Simulation summary

At the MACE-MPA-0 (machine-learned potential) level, monoclinic TaVNbTiO8 (Pm) (remark: doubtful: the cell and its end members may not have kept one structure) shows an energy of mixing from TiNb2TaO8 and TiV2TaO8 in the Pm structure of -55.96 meV/atom.